crystal & symmetry & method & G$_H$ [GPa] & isotropic Young's modulus in the Voigt–Reuss–Hill (VRH) scheme [GPa] & energy difference ΔE with respect to the Amm2 phase [meV/atom] & Poisson's ratio (Hill) & aggregate compressional wave velocity V$_P$ [km/s] & shear sound speed (polycrystalline) [km/s] \\
\hline
CoNi$_2$Ta & Pmmn & EAM (force field) & 78.45 & 209.2 & -0.010 & 0.333 & 5.049 & 2.526 \\